First-principles data

| Compound | Symmetry | Case | Theory | Remark | Result |
|---|---|---|---|---|---|
| H interstitial near the amorphous La<sub>2</sub>O<sub>3</sub>/amorphous SiO<sub>2</sub> interface | - | 5.3 Å into the amorphous La2O3 from interface 2, bonded to 1 O at charge +1, bonded to 3 La at charge -1, Fermi level at the VBM of amorphous La2O3, against H2 molecules | HSE06 | one site in one model; not checked against measurements | ΔH<sub>f</sub> (q = +1) -3.31 eV |
| the gas-phase protolysis WCl5 + HBr → WBrCl4 + HCl | - | - | ωB97X-D3(BJ) | - | distance between the newly bonded W and Br atoms in the first product 2.38 Å; Mayer bond order of the first product's new tungsten–bromine bond 1.22; partial atomic charge (Hirshfeld) on W in product 1 0.48 e; r_H–Cl (new bond in product 2) 1.28 Å; second-product Mayer bond order for the newly created H–Cl bond 0.99 |
| the reaction CH3N(CH2)CH3* → CH3N(CH2)CH2* + H* on Al-terminated NiAl(100) | - | - | harmonic transition-state theory on r²SCAN+rVV10//rev-vdW-DF2 | the same calculation in rev-vdW-DF2 missed its lab check on barriers | log10(k<sub>f</sub>/s⁻¹) at 200 °C 2.3; log10(k<sub>f</sub>/s⁻¹) at 300 °C 4.1; log10(k<sub>f</sub>/s⁻¹) at 400 °C 5.4; log10 of the reverse rate constant in s⁻¹ at 300 °C, per site at unit coverages -2.8 |
| the reaction Al(C2H5)(EtCp)* → Al(EtCp)* + C2H5* on Al/Ru-terminated RuAl(110) | - | - | rev-vdW-DF2 | this method missed its lab check; an adsorbate's ring lies on the surface, and has nearly left its metal | activation energy from the adsorbed reactant 0.52 eV |
| non-crystalline In–Ga–Zn oxide with [In]:[Ga]:[Zn] = 1:1:2 | - | O atom (bonded to 2 Ga and 1 Zn; 3.77 Å from the defect) at interstitial H (charge -1; as a hydroxyl; nearest metals Zn at 2.5 Å, Zn at 2.6 Å, Ga at 2.7 Å, In at 2.9 Å and Zn at 3.0 Å) | LAK on r²SCAN geometries | such values missed their lab check; a learned potential made the glass; metals trap two of the electrons, and in HSE06 such forms are almost never as stable as charge +1; includes a lasting rearrangement of the glass | ¹⁷O C_Q 4.38 MHz |
| the reaction cyclo[CH2CH2CH2CHCH]* → cyclo[CH2CH2CHCHCH]* + H* on Al-terminated D023-ZrAl3(110) | - | - | optB88-vdW//rev-vdW-DF2 | not checked against measurements | reaction energy E<sub>rxn</sub>, non-interacting separate adsorbates 0.19 eV |
| Zn/Hf co-doped rocksalt Al<sub>0.67</sub>Sc<sub>0.33</sub>N with 2.08% Zn and 2.08% Hf on the cation sites | - | stress-free, one quasi-random Al30Sc16HfZnN48 cell | PBEsol | not checked against measurements | unit-cell edge length a 4.230 Å |
| amorphous In-Ga oxide (In:Ga = 1:5) | - | In atom (bonded to 5 O and 1 H; to 5 O without the defect; 1.88 Å from the defect) at an O vacancy holding one H (charge -1; as H on metal; the missing O was bonded to 1 In and 2 Ga; nearest metals In at 1.9 Å, Ga at 2.0 Å, Ga at 2.8 Å, Ga at 3.5 Å and Ga at 3.6 Å) | r2SCAN | not checked against measurements; a learned potential made the glass; it may ionize in a larger cell; metals trap two of the electrons, and in HSE06 such forms are almost never as stable as charge +1; without the cell's charged background, about 0.2 eV higher per unit of positive charge; with the core hole its sign may differ | In 1s binding energy shift in the initial-state approximation, relative to the In mean in the pristine film 0.23 eV; In 1s binding energy shift in the initial-state approximation, relative to the same atom without the defect 0.35 eV |
| bare anatase TiO<sub>2</sub>(101) | - | top Ti atom (originally bonded to 5 O) carrying 4 tfac (the surface has 4 H on its O atoms; tfac = trifluoroacetylacetonate), 1.55 nm² cell | r²SCAN+rVV10 | a state may be metastable; crowded by its periodic images | Bader partial charge on the titanium atom 2.36 e; total Bader charge of the ligands -2.59 e; outward displacement of the Ti atom 2.80 Å; minimum Ti-surface bond length 1.74 Å; number of surface bonds retained by the Ti atom 1 |
| Si(110) with every atop Si site capped by one H atom | - | ordered monolayer of the alkyne C20H38 (Si-H* + R-C≡CH → Si-CH=CHR*, R = octadecyl), 4.79 molecules per nm², 2 per cell | BEEF-vdW on rev-vdW-DF2 geometries | not checked against measurements | monolayer formation energy per molecule from the uncoated substrate and the vapor (negative values favorable) -2.82 eV |
| tantalum trialuminide | #139 | D022 structure, in shear on (001) along [110], other stresses relaxed | r2SCAN | - | lowest vibrational frequency of a small supercell strained 14% in shear (rigid translations removed, imaginary shown as negative) 2.59 THz; lowest vibrational frequency of a small supercell strained 17.5% in shear (rigid translations removed, imaginary shown as negative) 1.99 THz |
| InP | F-43m | O on P's site at the perfect screw dislocation, Burgers vector 1/2⟨110⟩, line along ⟨110⟩, core structure: glide set, reconstructed with a double period, one defect per 16.7 Å of line | r2SCAN | this method missed its lab check in Si | E<sub>b</sub> to the dislocation (q = +1, E<sub>b</sub> > 0 attractive) 1.25 eV; E<sub>b</sub> to the dislocation (q = 0, E<sub>b</sub> > 0 attractive) 1.21 eV |
| HCOOH* → HCOO* + H* on Ir(111) already carrying 3.9 × 10¹⁴ CO/cm² | - | 1.03 nm² cell | harmonic transition-state theory on optB88-vdW//rev-vdW-DF2 | the same calculation in rev-vdW-DF2 missed its lab check on clean surfaces' barriers; any barrier to entering the layer is left out | log10 of the reactive sticking coefficient at 300 °C, neglecting site blocking by the layer -1.0 |
| α-cristobalite SiO<sub>2</sub>(101) surface with 4.9 single silanols/nm² | - | etch step (*NH)2(*O)SiF + HF(g) + H2O(g) → (*NH)2SiF2 + *OH + H2O(g) (HF breaking the Si-O back bond, with H2O as the proton's relay; NH in place of two of the site's O neighbours), 1.63 nm² cell | RPBE//r²SCAN+rVV10 | not checked against measurements | pre-reaction coadsorption energy of the two molecules (negative values indicate binding) -0.69 eV; reaction energy ΔE<sub>r</sub> (free reactants → free products) 0.19 eV; net energy change from separated reactants to separated products at the best site located 0.09 eV; reaction energy ΔE<sub>r</sub> (free reactants to adsorbed products, desorption excluded) -0.15 eV; desorption energy of the gas-phase product 0.34 eV |
| initially bare W(110), then modified (added Cl: 3.5 per nm²) | - | recoil ejection of WCl from the surface, kick along the outward normal to the group WCl as a whole with ligands that it shared with its neighbours, which has 10 W-W and 2 Cl-W bonds to the surface and whose W lies 1.91 Å below the highest atom, 0.85 nm² cell at 0 K | r²SCAN molecular dynamics | this method missed its lab check on differences between elements' cohesive energies; the threshold for a recoil of one of its atoms alone could be quite different | recoil energy threshold 12.1 eV; threshold recoil energy as a multiple of the removal energy without relaxation 1.12 |
| β-trisilicon tetranitride | #176 | Rh replacing Si (Rh<sub>Si</sub>), charge 0, spin 1/2, about Cs symmetry, nucleus: N with 2 Si at 1.73 Å and 1 Rh at 2.00 Å, 2.0 Å from the atom with the most spin | r²SCAN on HSE06 geometries | - | e²Qq/h (¹⁴N) -3.14 MHz; local spin population from Voronoi analysis 0.062 electrons |
| clean c-TaN(100) with a distorted structure | - | Ru atom (bonded to 7 C, and to Ta of the surface) of intact adsorbed Ru(EtCp)2, coverage 0.65 per nm² | r²SCAN on r²SCAN+rVV10 geometries | the thin slab distorts; the surface is metastable, as it has a lower form; a lower magnetic state wasn't used; partly dissociated, with a bond stretched by over 18%; a bond of the surface opens | net Bader charge of the ruthenium atom in the ground state 0.06 e; final-state partial charge on Ru from Bader analysis, including the charge of the core hole -0.18 e; core-hole-induced increase in the adsorbate's Bader electron count (overestimates CT) 0.99 |
| a shorted capacitor of tetragonal (P4mm) PbZr0.5Ti0.5O3 (001) between Rh-ended RhAl(001) electrodes | - | 17 cation planes thick, ending in PbO, ordered alloy, CsCl-type RhAl strained to fit the film, abrupt single-domain model, planes counted from the interface that the polarization points away from | r²SCAN+rVV10 | not checked against measurements; the electrode is strained by up to 5.2% | out-of-plane component of the cation–anion relative polar displacement for cation layer 7 0.47 Å; out-of-plane component of the cation–anion relative polar displacement for cation layer 8 0.35 Å; out-of-plane component of the cation–anion relative polar displacement for cation layer 9 0.47 Å; out-of-plane component of the cation–anion relative polar displacement for cation layer 10 0.35 Å; out-of-plane component of the cation–anion relative polar displacement for cation layer 11 0.47 Å; out-of-plane component of the cation–anion relative polar displacement for cation layer 12 0.35 Å |
| CH3 adsorbed on Si-terminated NiSi2(111) precovered with 3.5 CH3 per nm² | - | 1.15 nm² cell | r²SCAN+rVV10//rev-vdW-DF2 | the same calculation in rev-vdW-DF2 missed its lab check on clean surfaces | adsorbate binding energy (negative = attractive) -2.45 eV; change in adsorption energy relative to the clean surface (positive = weaker binding) 0.26 eV |
| one H₂O added to a-Ga-Zn-O (Ga:Zn = 1:1), either as a molecule or as 2 OH | - | mean over sites beside voids | DD-PBE0 | a learned potential made the glass; not checked against measurements, and a related check on crystals missed | dissociation energy ΔE<sub>diss</sub> (intact molecule → two hydroxyls) -0.37 eV |
| CH3O adsorbed on Rh(111) precovered with 1.9 acac per nm² | - | 1.57 nm² cell, acac: acetylacetonate | optB88-vdW//rev-vdW-DF2 | the same calculation in rev-vdW-DF2 missed its lab check on clean surfaces | reaction energy to form it from the gases CH<sub>4</sub>, H<sub>2</sub>O and H<sub>2</sub> 0.69 eV |
| hydrogenated amorphous silicon carbide (a-SiC:H, 42 at.% H, Si<sub>40</sub>C<sub>44</sub>H<sub>60</sub> cell) | - | reaction Si-C + H2S → Si-SH + H-C of one molecule with one Si-C bond, at one 1.89 Å bond picked for a low product, with the attacked Si bonded to 4 C, and the leaving C to 1 H and 3 Si at angles of 84°, 113° and 116° to the bond | transition-state theory on r²SCAN+rVV10 | not checked against measurements; the glass is a bond-switching model; the highest of 2 saddles; rough, as the saddle's unstable mode wasn't resolved; no tunnelling or back reaction | log10 prefactor (s⁻¹, incl. ZPE term, 25 °C) 12.9; log10 rate coefficient (s⁻¹, molecule already at the bond, 400 °C) -0.2; log10 of the number of reactions per bond per second at 400 °C when equilibrated with the gas at 1 bar -9.9; log10 prefactor (s⁻¹, incl. ZPE term, 400 °C) 12.7; log10 rate coefficient (s⁻¹, molecule already at the bond, 900 °C) 5.2; log10 of the number of reactions per bond per second at 900 °C when equilibrated with the gas at 1 bar -3.5 |
| Si<sub>4</sub>O<sub>5</sub>N<sub>2</sub>/Si(001) | - | O atom (bonded to 2 Si at 1.64 to 1.65 Å with an angle of 153°; 2.5 Å from the defect's centre; 4.4 Å into the amorphous Si4O5N2 from the other interface) at a Si dangling bond (backed by two N and one O) with added OH (charge 0; 4.2 Å into the amorphous Si4O5N2 from the interface) in a stack | r²SCAN ΔSCF on HSE06 geometries | atoms' shifts narrowly missed their lab check; one small model of the interface | O 1s core-level shift relative to the same atom in the defect-free structure 0.21 eV |
| gaseous PHMe | - | name: hydrido(methyl)phosphorus | G0W0@ωB97X-D3(BJ)//ωB97X-D3(BJ) | not checked against measurements | binding energy of occupied level 1 counted down from the HOMO, degenerate levels counted once 9.0 eV; binding energy of occupied level 2 counted down from the HOMO, degenerate levels counted once 10.3 eV; binding energy of occupied level 3 counted down from the HOMO, degenerate levels counted once 10.8 eV; binding energy of occupied level 4 counted down from the HOMO, degenerate levels counted once 12.8 eV; binding energy of occupied level 5 counted down from the HOMO, degenerate levels counted once 14.6 eV; binding energy of occupied level 6 counted down from the HOMO, degenerate levels counted once 15.0 eV |